When La on C's site in C (Fd-3m) (neutral, 1 unpaired electron, 1e20 defects/cm³) is calculated with r2SCAN + T-matrix and Boltzmann transport (remark: this method missed its lab check; leaves out scattering by the defect's spin or reorientation; rough, as its electronic state depends on the k-points; the force constants are rough), the mean phonon-defect scattering rate from the mass change alone (4 THz) is 10 ns⁻¹, the mean phonon-defect scattering rate from the mass change alone (6 THz) is 290 ns⁻¹, the mean phonon-defect scattering rate from the mass change alone (8 THz) is 620 ns⁻¹, the mean phonon-defect scattering rate from the mass change alone (12 THz) is 91 ns⁻¹, the mean phonon-defect scattering rate from the mass change alone (16 THz) is 57 ns⁻¹ and the mean phonon-defect scattering rate from the mass change alone (24 THz) is 76 ns⁻¹.

We ran r2SCAN + T-matrix and Boltzmann transport on silicon-site erbium in 4H-SiC (P63mc, #186) (4H polytype, quasi-cubic (k) Si site, charge +1, 2 unpaired electrons, no free-carrier scattering, 1e20 defects/cm³) (remark: this method missed its lab check on dopants that give free carriers; leaves out scattering by the defect's spin or reorientation; rough, as its electronic state depends on the k-points; sensitive to a small gap between the defect's levels) and found that its mean phonon-defect scattering rate from the mass change alone (2 THz) is 2.6 ns⁻¹, its mean phonon-defect scattering rate from the mass change alone (3 THz) is 27 ns⁻¹, its mean phonon-defect scattering rate from the mass change alone (4 THz) is 360 ns⁻¹, its mean phonon-defect scattering rate from the mass change alone (6 THz) is 160 ns⁻¹, its mean phonon-defect scattering rate from the mass change alone (8 THz) is 64 ns⁻¹ and its mean phonon-defect scattering rate from the mass change alone (12 THz) is 66 ns⁻¹.

We ran r2SCAN + T-matrix and Boltzmann transport on W on In's site in zinc-blende InAs (F-43m) (charge +1, 2 unpaired electrons, no free-carrier scattering, 1e20 defects/cm³) (remark: this method missed its lab check on dopants that give free carriers; leaves out scattering by the defect's spin or reorientation; the host's gap nearly or wholly closes in this functional) and found that its mean phonon-defect scattering rate from the mass change alone (0.5 THz) is 0.026 ns⁻¹, its mean phonon-defect scattering rate from the mass change alone (1 THz) is 1.1 ns⁻¹, its mean phonon-defect scattering rate from the mass change alone (1.5 THz) is 18 ns⁻¹ and its mean phonon-defect scattering rate from the mass change alone (2 THz) is 7.8 ns⁻¹.

We ran r2SCAN + T-matrix and Boltzmann transport on Cd on Ga's site in β-Ga2O3 (C2/m) (octahedral Ga site, charge -1, no free-carrier scattering, 1e20 defects/cm³) (remark: this method missed its lab check on dopants that give free carriers) and found that its mean phonon-defect scattering rate from the mass change alone (1.5 THz) is 0.19 ns⁻¹, its mean phonon-defect scattering rate from the mass change alone (2 THz) is 0.81 ns⁻¹, its mean phonon-defect scattering rate from the mass change alone (3 THz) is 6.7 ns⁻¹, its mean phonon-defect scattering rate from the mass change alone (4 THz) is 21 ns⁻¹ and its mean phonon-defect scattering rate from the mass change alone (6 THz) is 13 ns⁻¹.

We ran PBEsol (partly with r2SCAN force constants) + T-matrix and Boltzmann transport on Ta on Al's site in zinc-blende AlAs (F-43m) (charge +2, no free-carrier scattering, 1e20 defects/cm³) (remark: the same calculation in r2SCAN missed its lab check on dopants that give free carriers; from a small supercell, whose images affect the defect strongly) and found that its mean phonon-defect scattering rate from the mass change alone (0.5 THz) is 0.094 ns⁻¹, its mean phonon-defect scattering rate from the mass change alone (1 THz) is 2.7 ns⁻¹, its mean phonon-defect scattering rate from the mass change alone (1.5 THz) is 61 ns⁻¹, its mean phonon-defect scattering rate from the mass change alone (2 THz) is 110 ns⁻¹, its mean phonon-defect scattering rate from the mass change alone (3 THz) is 34 ns⁻¹ and its mean phonon-defect scattering rate from the mass change alone (4 THz) is 32 ns⁻¹.

We ran HSE06 (partly with r2SCAN force constants) + T-matrix and Boltzmann transport on germanium-site sulfur in zinc-blende Ge0.5Si0.5 (ordered model, neutral, 1e20 defects/cm³) (remark: the same calculation in r2SCAN missed its lab check; rough, as its electronic state depends on the k-points; the real, disordered material conducts heat much less well; rough, as a distortion around the defect is nearly unstable; the force constants are rough) and found that its mean phonon-defect scattering rate from the mass change alone (0.5 THz) is 0.0029 ns⁻¹, its mean phonon-defect scattering rate from the mass change alone (1 THz) is 0.047 ns⁻¹, its mean phonon-defect scattering rate from the mass change alone (1.5 THz) is 0.25 ns⁻¹, its mean phonon-defect scattering rate from the mass change alone (2 THz) is 0.90 ns⁻¹, its mean phonon-defect scattering rate from the mass change alone (3 THz) is 9.1 ns⁻¹ and its mean phonon-defect scattering rate from the mass change alone (4 THz) is 35 ns⁻¹.

We ran r2SCAN + T-matrix and Boltzmann transport on aluminum-site lanthanum in zinc-blende AlP (neutral, 1e20 defects/cm³) (remark: this method missed its lab check) and found that its mean phonon-defect scattering rate from the mass change alone (1 THz) is 0.75 ns⁻¹, its mean phonon-defect scattering rate from the mass change alone (1.5 THz) is 6.3 ns⁻¹, its mean phonon-defect scattering rate from the mass change alone (2 THz) is 53 ns⁻¹, its mean phonon-defect scattering rate from the mass change alone (3 THz) is 180 ns⁻¹, its mean phonon-defect scattering rate from the mass change alone (4 THz) is 71 ns⁻¹ and its mean phonon-defect scattering rate from the mass change alone (6 THz) is 61 ns⁻¹.

When aluminum-site zirconium in cubic AlSb (charge +1, no free-carrier scattering, 1e20 defects/cm³) is calculated with r2SCAN + T-matrix and Boltzmann transport (remark: this method missed its lab check on dopants that give free carriers), the mean phonon-defect scattering rate from the mass change alone (0.5 THz) is 0.020 ns⁻¹, the mean phonon-defect scattering rate from the mass change alone (1 THz) is 0.49 ns⁻¹, the mean phonon-defect scattering rate from the mass change alone (1.5 THz) is 8.6 ns⁻¹, the mean phonon-defect scattering rate from the mass change alone (2 THz) is 22 ns⁻¹ and the mean phonon-defect scattering rate from the mass change alone (3 THz) is 11 ns⁻¹.

When iridium at a substitutional site in alpha-Ge (charge -1, no free-carrier scattering, 1e20 defects/cm³) is calculated with r2SCAN + T-matrix and Boltzmann transport (remark: this method missed its lab check on dopants that give free carriers; rough, as its electronic state depends on the k-points), the mean phonon-defect scattering rate from the mass change alone (0.5 THz) is 0.032 ns⁻¹, the mean phonon-defect scattering rate from the mass change alone (1 THz) is 0.74 ns⁻¹, the mean phonon-defect scattering rate from the mass change alone (1.5 THz) is 10 ns⁻¹, the mean phonon-defect scattering rate from the mass change alone (2 THz) is 63 ns⁻¹, the mean phonon-defect scattering rate from the mass change alone (3 THz) is 23 ns⁻¹ and the mean phonon-defect scattering rate from the mass change alone (4 THz) is 9.4 ns⁻¹.

We ran r2SCAN + T-matrix and Boltzmann transport on oxygen-site carbon in baddeleyite (ZrO2) (threefold O site, charge -2, no free-carrier scattering, 1e20 defects/cm³) (remark: this method missed its lab check on dopants that give free carriers; the host's anharmonic force constants fit less well than usual) and found that its mean phonon-defect scattering rate from the mass change alone (1.5 THz) is 0.0012 ns⁻¹, its mean phonon-defect scattering rate from the mass change alone (2 THz) is 0.0039 ns⁻¹, its mean phonon-defect scattering rate from the mass change alone (3 THz) is 0.032 ns⁻¹, its mean phonon-defect scattering rate from the mass change alone (4 THz) is 0.42 ns⁻¹, its mean phonon-defect scattering rate from the mass change alone (6 THz) is 1.9 ns⁻¹ and its mean phonon-defect scattering rate from the mass change alone (8 THz) is 11 ns⁻¹.